formula, symmetry, case, method, remark, largest local magnetic moment (spin contribution) [μ_B]
Cu2MnZrS4, No. 42, -, r2SCAN meta-GGA, -, 4.261
ScMnAsO, No. 129, -, HSE12s, -, 4.155
Ba3NiO4, No. 167, "chlorine-on-oxygen substitution (Cl(O)) (next to 6 Ba), 1/16 substitution", r2SCAN meta-GGA, "doubtful: the run may have ended in a false, metastable or unconverged electronic or spin state", 1.367
Cs3ReO4, No. 44, "arsenic-on-oxygen substitution (As(O)) (5-fold site), 6.25% As-doped", HSE06 hybrid DFT, "doubtful: differences from other cells or methods may come from unequal k-meshes, smearings or other settings", 0.394